Computed values

| crystal | space group | case | measured | method | remark | result |
|---|---|---|---|---|---|---|
| Nb$_{2}$Re$_{2}$Se$_{7}$Te | Pm | - | - | LDA | - | N(E) within ~0.4 eV of E$_{F}$ 0.524 states/eV per atom |
| La$_{4}$Mn$_{3}$FeSi$_{4}$ | I$\bar{4}$2m | - | - | PW91 | - | N(E) within ~0.4 eV of E$_{F}$ 0.904 states/eV per atom; spin polarization near the Fermi level -40.45 %; maximum local spin moment 2.156 μB |
| MoReS$_{3}$Se | Pm | (001) biaxial strain, ε$_{∥}$ = +3%, ε$_{⊥}$ = 0 | - | r2SCAN | - | N(E) within ~0.4 eV of E$_{F}$ 0.426 states/eV per atom |
| Mo$_{3}$VS$_{7}$Se | Cm | sheared by +3.38% between the [001] and [010] axes | - | LDA | doubtful | N(E) within ~0.4 eV of E$_{F}$ 0.257 states/eV per atom |
| CaHfCo₅Ni₅ | Cmm2 | - | - | LDA | - | N(E) within ~0.4 eV of E$_{F}$ 1.331 states/eV per atom; spin polarization near the Fermi level -40.76 %; maximum local spin moment 1.313 μB |
| HfNbZrTiO8 | I-4 | - | - | PBE | doubtful | N(E) within ~0.4 eV of E$_{F}$ 0.347 states/eV per atom; spin polarization near the Fermi level 29.41 % |
| WMoPt$_{3}$Al$_{7}$ | P312 | - | - | PBE | - | N(E) within ~0.4 eV of E$_{F}$ 0.444 states/eV per atom |
| RuZrMo$_{4}$N$_{6}$ | P3m1 | [1$\bar{1}$00] axis strained uniaxially by +2% | - | PBE | - | N(E) within ~0.4 eV of E$_{F}$ 0.553 states/eV per atom; ΔE vs. the undeformed cell 4.008 meV atom⁻¹; uniaxial stress (+ tensile, − compressive) 6.381 GPa |
| ZrTi$_{2}$MoSi$_{8}$ | C222 | - | - | rev-vdW-DF2 | - | N(E) within ~0.4 eV of E$_{F}$ 0.350 states/eV per atom |
| Mn5C2 | C2/c | - | - | PBE | - | N(E) within ~0.4 eV of E$_{F}$ 1.141 states/eV per atom |
| MnFePdNi9 | Amm2 | - | - | r2SCAN | - | N(E) within ~0.4 eV of E$_{F}$ 0.816 states/eV per atom; spin polarization near the Fermi level -61.10 %; maximum local spin moment 3.591 μB |
| ferrosoferric oxide (Fe$_{3}$O$_{4}$) | Fd$\bar{3}$m | - | ordered moment = 3.7 μB (powder, for Fe, 298 K, B (octahedral) site, room temperature uncertain) | AM05 | not the ground state | N(E) within ~0.4 eV of E$_{F}$ 0.887 states/eV per atom; spin polarization near the Fermi level -91.28 %; maximum local spin moment 3.351 μB |
| NbWO4 | P21/c | at 2 GPa | - | SCAN | - | N(E) within ~0.4 eV of E$_{F}$ 0.898 states/eV per atom |
| TaW$_{2}$MoSe$_{8}$ | Pmm2 | (010) plane strained biaxially by +2% | - | PBE+D3(BJ) | doubtful | N(E) within ~0.4 eV of E$_{F}$ 0.251 states/eV per atom |
| Hf$_{3}$Ni$_{2}$Si$_{3}$ | Cmcm | (001) plane strained biaxially by -3% | - | PBE | - | N(E) within ~0.4 eV of E$_{F}$ 0.515 states/eV per atom |
| ZrTiSn2S8 | P2/m | +0.8% biaxial strain in the (001) plane | - | LDA | - | N(E) within ~0.4 eV of E$_{F}$ 0.207 states/eV per atom |